Calculated properties

formula  system  method  remark  electric quadrupole coupling constant C_Q of the O-17 nucleus [MHz]  EFG asymmetry parameter η
amorphous InGaZnO4 with a low mass density of 5.53 g cm⁻³  O atom (bonded to 2 Ga and 1 Zn; 2.49 Å from the defect) at interstitial H (charge -1; as H on metal; nearest metals Ga at 1.5 Å, Ga at 2.5 Å, Zn at 2.8 Å, Ga at 3.3 Å and Ga at 3.4 Å)  r2SCAN  such values missed their lab check; a learned potential made the glass; usually not the lowest form at this charge; includes a lasting rearrangement of the glass  4.95  0.76